We ran PBE0-D3(BJ)//ωB97X-D3(BJ) on the gas-phase dissociative electron attachment e⁻ + SnH(NMe2)2 → SnH(NMe2)⁻ + NMe2 (remark: not checked against measurements) and found that its thermochemical reaction threshold ΔE(0 K) is 0.34 eV.
When the gas-phase dissociative ionization e⁻ + Ga(MeCp)Me → Ga(MeCp) + CH3⁺ + 2 e⁻ is calculated with PBE0-D3(BJ)//ωB97X-D3(BJ) (remark: not checked against measurements), the thermochemical reaction threshold ΔE(0 K) is 10.34 eV.
When dissociative electron attachment to gas-phase MgI(OH) yielding Mg(OH)⁻ + I is calculated with B2GP-PLYP-D3(BJ)//ωB97X-D3(BJ) (remark: not checked against measurements), the thermochemical reaction threshold ΔE(0 K) is 2.38 eV.
We ran r²SCAN-D4//ωB97X-D3(BJ) on the gas-phase dissociative electron attachment e⁻ + GeH(SiH3) → Ge(SiH3)⁻ + H (remark: not checked against measurements) and found that its thermochemical reaction threshold ΔE(0 K) is 0.99 eV.
We ran r²SCAN-D4//ωB97X-D3(BJ) on the dissociation of gas-phase InH3(NH3) on electron capture into neutral H and a loose fragment complex of overall formula InH2(NH3)⁻ (remark: not checked against measurements) and found that its thermochemical reaction threshold ΔE(0 K) is 2.10 eV.
When the gas-phase dissociative electron attachment e⁻ + YCl2(OEt) → YCl(OEt)⁻ + Cl is calculated with ωB97M-V//ωB97X-D3(BJ) (remark: not checked against measurements), the thermochemical reaction threshold ΔE(0 K) is 4.25 eV.
When the gas-phase dissociative electron attachment e⁻ + WCl5(SMe) → WCl4(SMe)⁻ + Cl is calculated with ωB97M-V//ωB97X-D3(BJ) (remark: not checked against measurements; far from the other functionals), the thermochemical reaction threshold ΔE(0 K) is -1.63 eV.
When the gas-phase ion-pair formation e⁻ + BCl(NEt2) → B(NEt2)⁺ + Cl⁻ + e⁻ is calculated with r²SCAN-D4//ωB97X-D3(BJ) (remark: not checked against measurements), the thermochemical reaction threshold ΔE(0 K) is 8.10 eV.
When the gas-phase dissociative electron attachment e⁻ + CoCl2(NMe3) → CoCl(NMe3) + Cl⁻ is calculated with r²SCAN-D4//ωB97X-D3(BJ) (remark: not checked against measurements), the thermochemical reaction threshold ΔE(0 K) is 0.21 eV.
We ran r²SCAN-D4//ωB97X-D3(BJ) on the gas-phase dissociative ionization e⁻ + Hf(MeCp)(NMe2) → Hf(MeCp)⁺ + NMe2 + 2 e⁻ (remark: not checked against measurements; a ground state's spin is unsure) and found that its thermochemical reaction threshold ΔE(0 K) is 9.53 eV.
We ran ωB97M-V//ωB97X-D3(BJ) on the gas-phase dissociative electron attachment e⁻ + IrCp(CO)(PF3) → IrCp(CO) + PF3⁻ (remark: not checked against measurements; a ground state's spin is unsure) and found that its thermochemical reaction threshold ΔE(0 K) is 3.28 eV.
When the gas-phase dissociative electron attachment e⁻ + NiOCl → NiCl⁻ + O is calculated with B2GP-PLYP-D3(BJ)//ωB97X-D3(BJ) (remark: not checked against measurements; a ground state's spin is unsure), the thermochemical reaction threshold ΔE(0 K) is 1.94 eV.
We ran CCSD(T)//ωB97X-D3(BJ) on dissociative ionization of gas-phase ZrOI by electron impact to give ZrI⁺ + O + 2e⁻ (remark: not checked against measurements; some of this molecule's thresholds have a large triples correction) and found that its thermochemical reaction threshold ΔE(0 K) is 14.45 eV.
When dissociative electron attachment to gas-phase CF3CH2CHF2 yielding CHF2CH2CF2⁻ + F (parent molecule: 1,1,1,3,3-pentafluoropropane) is calculated with r²SCAN-D4//ωB97X-D3(BJ) (remark: not checked against measurements), the thermochemical reaction threshold ΔE(0 K) is 4.22 eV.
When the reaction TiCl(OH)2(g) + e⁻ → TiCl(OH)⁻(g) + OH(g) is calculated with CCSD(T)//ωB97X-D3(BJ) (remark: not checked against measurements), the thermochemical reaction threshold ΔE(0 K) is 4.29 eV.
When dissociative ionization of gas-phase AsH2I by electron impact to give AsH2⁺ + I + 2e⁻ is calculated with B2GP-PLYP-D3(BJ)//ωB97X-D3(BJ) (remark: not checked against measurements), the thermochemical reaction threshold ΔE(0 K) is 11.37 eV.
When the gas-phase dissociative ionization e⁻ + InH3 → InH2 + H⁺ + 2 e⁻ is calculated with r²SCAN-D4//ωB97X-D3(BJ) (remark: not checked against measurements), the thermochemical reaction threshold ΔE(0 K) is 16.53 eV.
When the gas-phase ion-pair formation e⁻ + GaF3(NHMe2) → GaF2(NHMe2)⁺ + F⁻ + e⁻ is calculated with r²SCAN-D4//ωB97X-D3(BJ) (remark: not checked against measurements), the thermochemical reaction threshold ΔE(0 K) is 9.22 eV.
When the gas-phase dissociative ionization e⁻ + GaCl2(NH3) → GaCl2 + NH3⁺ + 2 e⁻ is calculated with ωB97M-V//ωB97X-D3(BJ) (remark: not checked against measurements), the thermochemical reaction threshold ΔE(0 K) is 11.03 eV.
We ran CCSD(T)//ωB97X-D3(BJ) on the gas-phase dissociative electron attachment e⁻ + SeH(OEt) → SeH + OEt⁻ (remark: not checked against measurements) and found that its thermochemical reaction threshold ΔE(0 K) is 0.55 eV.
We ran B2GP-PLYP-D3(BJ)//ωB97X-D3(BJ) on dissociative ionisation of gas-phase Al2Cl6 by electron impact, giving AlCl3⁺, neutral AlCl3 and 2 outgoing electrons (remark: not checked against measurements) and found that its thermochemical reaction threshold ΔE(0 K) is 12.77 eV.
We ran ωB97M-V//ωB97X-D3(BJ) on the reaction C2H5F(g) + e⁻ → CH2F⁻(g) + CH3(g) (parent molecule: fluoroethane) (remark: not checked against measurements) and found that its thermochemical reaction threshold ΔE(0 K) is 3.72 eV.
We ran PBE0-D3(BJ)//ωB97X-D3(BJ) on the reaction SiCl3(OAc)(g) + e⁻ → SiCl3⁻(g) + OAc(g) (remark: not checked against measurements) and found that its thermochemical reaction threshold ΔE(0 K) is 1.86 eV.
When the gas-phase dissociative ionization e⁻ + NHSiMe3 → SiMe3⁺ + NH + 2 e⁻ (parent molecule: trimethylsilylaminyl radical) is calculated with CCSD(T)//ωB97X-D3(BJ) (remark: not checked against measurements), the thermochemical reaction threshold ΔE(0 K) is 10.15 eV.